Calculated properties

PET-OMAD-S+D3(BJ) (machine-learned potential) predicts that the (010) face of As1 Ga2 In3 P4 (#44) (6.1 Å slab) has a γ_surf of 1.01 J m⁻².
PBEsol gives the (11-20) face of WC-type tungsten mononitride (11.4 Å slab) a γ_surf of 2.06 J m⁻².
revPBE predicts that the (111) surface of AuCd3 (Pm-3m) (9.8 Å film) (remark: doubtful: it includes the strain energy of another functional's geometry) has a γ_surf of 0.05 J m⁻².
PBEsol predicts that the (110) face of Co1 Mn1 (#221) (7.9 Å slab) has a γ_surf of 2.77 J m⁻².
PBE predicts that the (11-20) surface of CaCd2P2 (P-3m1) (4.3 Å film) has a γ_surf of 0.65 J m⁻².
PBEsol gives the (001) face of rock-salt zirconium(III) nitride (11.4 Å slab) a γ_surf of 1.60 J m⁻².
r2SCAN+D3(BJ) gives the (010) face of As1 Ga3 N1 P1 (#8) (3.7 Å slab) (remark: doubtful: it includes the strain energy of another functional's geometry) a γ_surf of 0.72 J m⁻².
PBEsol predicts that the (100) face of Ga1 In4 P5 (#44) (4.1 Å slab) has a γ_surf of 0.58 J m⁻².